First-principles data

We ran HISS on an N dangling bond (backed by two Si) near the interface of nitrided SiO2 on Si0.75Ge0.25(110) strained to Si (0.3 Å into the amorphous SiO2 from interface 2, total charge +1, reaction: N-H → bare N + H in a nearby bond) (remark: one path at one site in one model; the bonds that change differ from those named; a carrier stays in the bands, so the reacting atoms have another charge; not checked against measurements) and found that its forward barrier is 3.49 eV.

We ran CCSD(T)//ωB97X-D3(BJ) on the gas-phase dissociative ionization e⁻ + BMe(NMe3) → BMe + NMe3⁺ + 2 e⁻ (remark: not checked against measurements) and found that its thermochemical threshold energy at 0 K is 8.38 eV.

When H2 adsorbed on a full inhibitor layer of benzenethiol (bound by PhSH + NH2* → C6H5S* + NH3; 3.4 per nm²) on amorphous Si$_{3}$N$_{4}$ with 4.3 NH$_{2}$ and 4.3 NH per 100 Å² of surface (1.16 nm² periodic slab model) is calculated with optB88-vdW//r2SCAN+rVV10 (remark: r2SCAN+rVV10 missed its lab check on layers' densities and losses; one patch of a glass that a learned potential made; the slab has a lower form), the molecular adsorption energy (negative if bound) is -0.09 eV.

When N_O in amorphous In-Ga-Zn-O (In:Ga:Zn = 1:2:1) (O site originally coordinated by Ga (1.85 Å), Zn (1.94 Å) and In (2.27 Å), E$_{F}$ at the CBM, referenced to ½N$_{2}$ and ½O$_{2}$) is calculated with HSE06 (remark: a learned potential made the glass; not checked against measurements, and a related check on crystals missed; one site in one model), the formation energy (charge +1) is 5.93 eV and the formation energy (charge -1) is 3.79 eV.

We ran ωB97M-V//ωB97X-D3(BJ) on the reaction CHFClBr(g) + e⁻ → CHClBr(g) + F⁻(g) (remark: not checked against measurements) and found that its thermochemical threshold energy at 0 K is 1.31 eV.

We ran r2SCAN+rVV10 on the band of the O-Si stretch of SiH2 bonded to Cl and O (one mode per cell) at the reacting site after the step O-H* + SiH2Cl2 → O-SiH2Cl* + HCl on hydroxylated α-Al$_{2}$O$_{3}$(0001) (15.3 bridging OH/nm²) (slab model with a cell area of 1.4 nm²) (remark: not checked against measurements; the product may have lower forms) and found that its infrared intensity (per cell, field normal to the surface) is 93 km/mol.

When Si (space group Fd-3m) (under a constant hydrostatic pressure of 4 GPa, in tension along [100], other stresses relaxed, stress and strain counted from the hydrostatic state) is calculated with RPBE, the true tensile stress (at 1% tensile strain) is 1.28 GPa, the true tensile stress (at 2.5% tensile strain) is 3.25 GPa, the true tensile stress (at 5% tensile strain) is 6.66 GPa, the true tensile stress (at 7.5% tensile strain) is 10.2 GPa, the true tensile stress (at 10% tensile strain) is 13.7 GPa and the true tensile stress (at 12.5% tensile strain) is 17.2 GPa.

When N on O's site in amorphous In-Ga-Zn oxide (In:Ga:Zn = 1:4:1) (at an O site originally bonded to Ga at 1.83 Å, Ga at 1.87 Å, Ga at 1.97 Å) is calculated with r2SCAN (remark: a learned potential made the glass; not checked against measurements, and a related check on crystals missed; a single hole may be bound too weakly; one site in one model), the transition level below conduction band (+1/0) is 1.26 eV, the transition level below conduction band (0/-1) is 0.96 eV, the transition level above valence band (+1/0) is 0.57 eV and the transition level above valence band (0/-1) is 0.86 eV.

When the aqueous [VO$_{2}$(O$_{2}$)(OH)]²⁻ ion (roughly trigonal bipyramidal, singlet, ligand bound by 2 O; ligand, in any protonation state: peroxide) is calculated with ωB97M-V/SMD//B3LYP-D4 with no outer waters, the HOMO energy is -8.620 eV, the LUMO energy (may be a diffuse state) is 1.070 eV, the continuum solvation energy is -940.0 kJ/mol and the dipole moment (about the center of mass) is 2.99 D.

When the reaction CH$_{2}$(SiCl$_{3}$)$_{2}$(g) → SiCl$_{3}$CH$_{2}$SiCl$_{2}$(g) + Cl(g) (parent molecule: bis(trichlorosilyl)methane) is calculated with ωB97M-V//ωB97X-D3(BJ) (remark: not checked against measurements), the bond dissociation energy at 0 K is 4.85 eV.

When a complex of a B atom occupying a Mg lattice site and a F atom occupying an O lattice site in B1 MgO (lowest-energy structure taken separately for each charge) is calculated with HSE06 (remark: not checked against measurements), the relaxation volume (charge 0) is 10.4 Å³, the slope of the formation energy with tensile biaxial strain in the (001) plane (charge 0, minimum over orientations) is -198 meV/%, the slope of the formation energy with tensile biaxial strain in the (001) plane (charge 0, maximum over orientations) is -46 meV/%, the slope of the formation energy with tensile strain under uniaxial stress along [110] (charge 0, minimum over orientations) is -131 meV/% and the slope of the formation energy with tensile strain under uniaxial stress along [110] (charge 0, maximum over orientations) is 71 meV/%.

We ran ωB97M-V/SMD//B3LYP-D4 on the breaking of the Ga-P bond in a cluster model of GaP, Ga(OH)$_{2}$(H$_{2}$O)-PH$_{2}$, on reaction with H$_{3}$PO$_{4}$ in the aqueous phase (extra explicit waters: 3, etchant: 1 M, path: new group binds to the metal first) (remark: this method missed its lab check; includes the metal's uptake of water; the metal may hold too few waters) and found that its Gibbs energy of the reactant complex relative to the separated reactants (25 °C) is -18.9 kJ/mol, its Gibbs energy of the first transition state relative to the separated reactants (Ga-O forms, 25 °C) is 5.2 kJ/mol, its Gibbs energy of the first intermediate relative to the separated reactants (with the bond whole and a new group other than water on the metal, 25 °C) is -39.0 kJ/mol, its Gibbs energy of the second transition state relative to the separated reactants (2 H transfers, 25 °C) is 35.9 kJ/mol, its Gibbs energy of the second intermediate relative to the separated reactants (with the bond whole and a new group other than water on the metal, 25 °C) is -18.7 kJ/mol and its Gibbs energy of the product complex relative to the separated reactants (25 °C) is -36.6 kJ/mol.

We ran ωB97M-V/SMD//B3LYP-D4 on Ge-Ge bond oxidation by aqueous peracetic acid (Ge cluster model GeH(GeH$_{3}$)(OH)-GeH$_{3}$) (stepwise oxidative pathway, 1 M etchant, 3 added explicit waters) (remark: this method missed its lab check) and found that its Gibbs energy of the reactant complex relative to the separated reactants (25 °C) is 12.4 kJ/mol, its Gibbs energy of the first transition state relative to the separated reactants (Ge-O forms and 2 H transfers, 25 °C) is 79.7 kJ/mol, its Gibbs energy of the first intermediate relative to the separated reactants (adduct, 25 °C) is 79.2 kJ/mol, its Gibbs energy of the second intermediate relative to the separated reactants (adduct, 25 °C) is 19.3 kJ/mol and its Gibbs energy of the product complex relative to the separated reactants (25 °C) is -358.7 kJ/mol.

We ran HSE06 on a vacancy of Mo beside O on S's site in free-standing monolayer 2H-MoS2 (remark: a charge is only barely stable) and found that its highest stable charge is 1 e and its lowest stable charge is -2 e.

We ran r2SCAN+rVV10 with HSE06 band edges on an O atom occupying a S lattice site in 1T-HfS$_{2}$ and found that its only stable charge is 0.00 e.

We ran r2SCAN on the Σ3 (112)[1$\bar{1}$0] symmetric tilt CSL boundary in CsCl-type RuAl with Ru substituted by Mn (solute at the most compressed Ru site of the GB, 1 atom per 0.87 nm²) (remark: not checked against measurements; the host has moments that may be an artifact) and found that its segregation energy from a substitutional site in bulk RuAl (negative if bound) is 0.21 eV.

We ran r2SCAN on HSE06 geometries on a complex of a C atom occupying a N lattice site and a vacancy on the N sublattice in wurtzite AlN (charge -1, spin 1/2, about Cs symmetry, nucleus: Al with 3 N at 1.89 to 1.91 Å, 3.07 Å from the atom with the most spin) (remark: the isotropic part lacks core polarization) and found that its isotropic ²⁷Al hyperfine coupling a is 200 MHz and its axial ²⁷Al hyperfine coupling b (A∥ = a + 2b) is 14.6 MHz.

We ran ωB97M-V//ωB97X-D3(BJ) on the gas-phase DI process e⁻ + Ni(C$_{2}$H$_{4}$)(CO)$_{2}$ → 2e⁻ + Ni(C$_{2}$H$_{4}$)(CO)⁺ + CO (remark: not checked against measurements; far from the other functionals; the double hybrid and the other functionals disagree) and found that its thermochemical threshold energy at 0 K is 8.23 eV.

When an O atom (bonded to 1 In, 1 Ga and 2 Zn at 1.93 to 2.15 Å) in amorphous In-Ga-Zn oxide (In:Ga:Zn = 1:1:2) (defect-free, quenched sample 6) is calculated with LAK on r2SCAN geometries (remark: such values missed their lab check; a learned potential made the glass), the quadrupole coupling C_Q of ¹⁷O is -2.27 MHz.

We ran scalar-relativistic PBE0 on an isolated pair of neutral Kr and In atoms (lowest electronic state found, spin-unrestricted) (remark: unlike r2SCAN's) and found that its net number of unpaired spins (0.6 Å apart) is 1.

When the gas-phase reaction BH2(iBu) → BH + isobutane is calculated with transition-state theory on ωB97M(2)//PBE0-D3(BJ) (remark: not checked against measurements), the log10 of the high-pressure rate constant in s⁻¹ (200 °C) is -30.7, the log10 of the high-pressure rate constant in s⁻¹ (300 °C) is -23.0 and the log10 of the high-pressure rate constant in s⁻¹ (400 °C) is -17.6.

When Co(CH$_{2}$CHCH$_{2}$)(ad) → Co(CH$_{2}$CHCH)(ad) + H(ad) on Co/Si-terminated CoSi(100) precovered with 15.4 × 10¹⁴ Si atoms/cm² (periodic surface cell of 1.17 square nanometres) is calculated with r2SCAN+rVV10//rev-vdW-DF2 (remark: the same calculation in rev-vdW-DF2 missed its lab check on clean surfaces' barriers; the surface itself rearranges; the barrier may be too low, as DFT didn't follow the whole path; the slab's lower magnetic state isn't used), the energy of the transition state less that on the clean surface, both relative to the gas is -0.30 eV.

When TiP-type HfP (relaxed using the r2SCAN functional) is calculated with LAK, the mean Fermi velocity is 5.93 ×10⁵ m/s.

When gaseous W(CH3)6 is calculated with PBE0-D3(BJ), the dipole moment is 1.41 D, the HOMO energy is -6.98 eV, the calculated HOMO-LUMO gap is 4.88 eV, the zero-point energy is 569.3 kJ/mol and the standard entropy at 298 K is 456 J/(mol K).